First-principles data

SrRu2O4 (I41) by DFT (r2SCAN) → formation energy -1.6 eV/atom
CuHg(SeO3)2 (P21/c) by hybrid DFT (HSE06) → calculated band gap 3.9 eV